Simulation summary

formula & space group & case & theory & remark & result \\
\hline
SiI2(ads) → SiI(ads) + I(ads) on NiSi(111) with mixed Ni/Si termination & - & - & RPBE//rev-vdW-DF2 & the surface itself rearranges; a bond is so stretched that an adsorbate may be little more than its pieces; the saddle has no imaginary mode on a rigid slab; the barrier may be too low, as DFT didn't follow the whole path & activation barrier from the adsorbed reactant 0.02 eV \\
amorphous InGaZnO4 of low density (5.53 g/cm³) & - & Ga atom (bonded to 5 O; 3.36 Å from the defect) at interstitial H (charge -1; as H on metal; nearest metals Zn at 1.6 Å, Zn at 2.0 Å, Zn at 2.6 Å, Ga at 3.1 Å and Ga at 3.2 Å) & DFT-r2SCAN & such values missed their lab check; a learned potential made the glass; usually not the lowest form at this charge & quadrupole coupling C_Q of ⁷¹Ga 20.7 MHz; field-gradient asymmetry η 0.58 \\
elementary step CCHC* + * → CHC* + C* on Ru(0001) & - & - & RPBE//rev-vdW-DF2 & - & activation barrier from the adsorbed reactant 0.96 eV \\
isolated slab with 7 metal-atom layers built from bulk P42/nmc HfO2 in the (001) orientation & - & Miller indices referred to a 3.6 × 3.6 × 5.2 Å cell, clean surface & HSE06 on r²SCAN+rVV10 geometries & not checked against measurements & surface energy (mean of both faces) 1.33 J/m²; energy relative to the bulk monoclinic (P21/c) phase 456.6 meV per cation; energy of the crystal that it was cut from relative to the bulk monoclinic (P21/c) phase 154.7 meV per cation; magnitude of the difference between its faces' vacuum levels 0.01 eV \\
Si(100)-2×1 slab with one OH on every dimer atom on one side of the row and one H on every dimer atom on the other & - & reaction O-H* + AlMe3 → O-AlMe2* + CH4 (first ligand exchange), simulation box cross-sectional area: 1.18 nm2 & transition-state theory on HSE06-D3(BJ)//r²SCAN+rVV10 with a ωB97M-V cluster correction & r2SCAN+rVV10 missed its lab check on barriers & log10 of the rate of crossing the barrier in s⁻¹ (from the gas at 1 Torr, per free site, 400 °C) 4.5; log10 of the rate constant of crossing the barrier in s⁻¹ (from the adsorbed state, 100 °C) 4.5; log10 of the rate constant of crossing the barrier in s⁻¹ (from the adsorbed state, 200 °C) 6.6; log10 of the rate constant of crossing the barrier in s⁻¹ (from the adsorbed state, 300 °C) 7.9; log10 of the rate constant of crossing the barrier in s⁻¹ (from the adsorbed state, 400 °C) 8.9 \\
an O vacancy near the interface of amorphous Al2O3 on amorphous In3GaZn2O8 & - & 5.2 Å into the amorphous In3GaZn2O8 from interface 2, at a site bonded to 2 In + 2 Zn, Fermi level at the VBM of amorphous In3GaZn2O8, against O2 molecules & HISS & one site in one model; a lower structure may be missing; not checked against measurements & formation energy (charge +2) -2.17 eV \\
alpha-quartz O2Si & - & C_O-As_Si pair, charge 0, C1 symmetry, local vibrational mode: the 2nd highest of 2, an asymmetric Si-C-As stretch, in a phonon gap & DFT-r2SCAN & its lab check passed, but had no case like this; may lie within the host's longitudinal optical band & isotope shift of the harmonic wavenumber (¹³C in place of ¹²C at the defect's C) -24.4 cm-1; isotope shift of the harmonic wavenumber (³⁰Si in place of ²⁸Si at a Si 1.85 Å from the defect's C) -3.7 cm-1 \\
β-N4Si3 & - & point defect Bi_Si, in the q = +1 charge state & DFT-r2SCAN & such values missed their lab check; the frozen core may make Si's shifts 10 to 20% too large & initial-state Si 2p binding-energy shift from the perfect crystal (mean over 2 atoms 3.0 Å from the defect's centre) 0.50 eV; initial-state Si 2p binding-energy shift from the perfect crystal (one atom 3.1 Å from the defect's centre) 0.60 eV; initial-state Si 2p binding-energy shift from the perfect crystal (mean over 3 atoms 3.2 Å from the defect's centre, the lower in value of 2 sorts there) 0.44 eV; initial-state Si 2p binding-energy shift from the perfect crystal (mean over 2 atoms 3.2 Å from the defect's centre, the higher in value of 2 sorts there) 0.56 eV; initial-state Si 2p binding-energy shift from the perfect crystal (one atom 3.8 Å from the defect's centre) 0.60 eV \\
splitting of chemisorbed SiClCH3 into adsorbed SiCH3 and a chlorine adatom on Si-terminated CoSi2(111) & - & - & rev-vdW-DF2 & this method missed its lab check & activation barrier from the adsorbed reactant 0.71 eV \\
reaction Mo(C6H6)2* → Mo(cyclo[CCHCHCHCHCH])(C6H6)* + H* on Mo(110) precovered with 1.1 C6H6 per nm² & - & slab area 1.75 × 10⁻¹⁴ cm² per cell & RPBE//rev-vdW-DF2 & any barrier to entering the layer is left out & energy of the transition state relative to the gas-phase reactant 1.05 eV \\
gas-phase reaction BMe2(acac) → BMe(acac) + Me & - & acac: acetylacetonato & a collision-limit estimate on CCSD(T)//PBE0-D3(BJ) & not checked against measurements & log10 of an upper bound on the high-pressure rate constant in s⁻¹ (200 °C) -5.7; log10 of an upper bound on the high-pressure rate constant in s⁻¹ (300 °C) -1.5; log10 of an upper bound on the high-pressure rate constant in s⁻¹ (400 °C) 1.5 \\
Ge–Ge bond cleavage by water in the Ge cluster model GeH(GeH3)2-GeH3 in the aqueous phase & - & +3 explicit H2O, pure H2O, direct, no adduct & ωB97M-V/C-PCM//B3LYP-D4 & this method missed its lab check; no saddle was found, so a constrained structure stands in for it & Gibbs energy of the first transition state relative to the separated reactants (Ge-O forms, Ge-Ge breaks and H transfer, 25 °C) 208.5 kJ/mol \\
Ni2HfGa & Fm-3m & r2SCAN structure & r²SCAN + SOC & - & mean Fermi velocity 3.93 ×10⁵ m/s \\
Si3H8 on Si-precovered (8.8 nm⁻²), Si-terminated C54-TiSi2(111) & - & slab area 1.36 × 10⁻¹⁴ cm² per cell & optB88-vdW//rev-vdW-DF2 & the same calculation in rev-vdW-DF2 missed its lab check on clean surfaces; an adsorbed state may be short-lived; it may split as it lands; it binds differently on the clean surface & change in adsorption energy from the clean surface (positive if weaker) 0.08 eV \\
inward B diffusion step at the Al3Sc(111) surface terminated by Al and Sc & - & 1.1 B/nm², most stable site at depth ≤ 2.15 Å → most stable site at 2.15–4.3 Å depth & r²SCAN+rVV10 on rescaled rev-vdW-DF2 geometries & not checked against measurements; a host atom moved far off its site & overall barrier (without zero-point energy) 2.14 eV \\
perovskite compound GdScO3 & - & (001) layer biaxially strained by -1%, P21/m space group & r²SCAN+rVV10 & not checked against measurements & strain energy relative to the stress-free cell 13.1 meV per formula unit; mean in-plane stress (positive if tensile) -3.2 GPa \\
gas-phase dissociation GeCl2(OMe)⁺ → GeCl(OMe)⁺ + Cl & - & - & ωB97M-V//ωB97X-D3(BJ) & not checked against measurements & dissociation energy at 0 K 3.45 eV \\
amorphous gallium-zinc oxide (5:1 Ga:Zn) & - & O atom (of those within 4 Å) whose 1s level changes most at an O vacancy holding one H (charge -1; with two electrons trapped on metals) & r²SCAN ΔSCF & not checked against measurements; a learned potential made the glass; without the cell's charged background, about 0.2 eV higher per unit of positive charge; most sites are probably less stable than at charge +1 & core-level O 1s binding-energy shift (relative to its element's mean in the defect-free film, mean over 6 sites) -0.46 eV; core-level O 1s binding-energy shift (relative to its element's mean in the defect-free film, lowest of 6 sites) -1.13 eV; core-level O 1s binding-energy shift (relative to its element's mean in the defect-free film, highest of 6 sites) 0.27 eV \\
acetylacetone (enol) adsorbed on 4H-SiC(0001), with one H on each top Si atom & - & coverage 1.02 per nm², intact & HSE06-D3//r²SCAN+rVV10 & not checked against measurements & adsorption energy (negative if bound) -0.51 eV \\
charge-compensated Y-doped tetragonal Hf0.5Zr0.5O2 (P42/nmc) with Y on 6.25% of cation sites and vacancies on 1.56% of O sites & - & +2% biaxial strain relative to the polar phase's (111) plane, lowest-energy orientation for this phase, one Hf15Zr15Y2O63 SQS cell & r²SCAN+rVV10 & the tetragonal cell is distorted, and is tetragonal only on average & effective coordination number of O 3.3; mean bond length of O 2.147 Å \\
In-Ga-Zn oxide (amorphous, 1:2:1 metal atomic ratio) & - & O atom (bonded to 1 In and 2 Ga; 3.95 Å from the defect) at an O vacancy holding two H (charge +2; as one H on metal and a hydroxyl; the missing O was bonded to 2 In, 1 Ga and 1 Zn; nearest metals Zn at 2.0 Å, Ga at 2.1 Å, In at 2.5 Å, In at 2.9 Å and Ga at 3.2 Å) & HSE06 on r²SCAN geometries & such values missed their lab check; a learned potential made the glass & quadrupole coupling C_Q of ¹⁷O 5.02 MHz \\
Cu (111), bare & - & reaction Hf(NEtMe)4 → Hf(NEtMe)3* + NEtMe* (Hf(NEtMe)4 = tetrakis(ethylmethylamido)hafnium) at a full inhibitor layer of ethanol (bound by EtOH → C2H5O* + ½ H2; 4.7 per nm²), less one molecule per cell,, 1.48 nm² of surface per supercell & r²SCAN+rVV10 & not checked against measurements; from a constrained structure, not a true saddle; the inhibitors move aside, over an unknown barrier & transition-state energy (relative to the separated reactants) -0.29 eV; activation barrier (from the adsorbed state) 0.67 eV; shift of the transition-state energy by the inhibitor (inhibited less uninhibited surface, each at its best site) 1.22 eV \\
gas-phase reaction Cu2Cl2 → 2 CuCl & - & - & ωB97M(2)//PBE0-D3(BJ) & not checked against measurements & dissociation enthalpy at 298 K 224.7 kJ/mol \\
HCO* dissociation to CH* + O* on the (110) face of the γ phase of TiAl, Al-terminated & - & - & RPBE//rev-vdW-DF2 & - & activation barrier from the adsorbed reactant 0.26 eV \\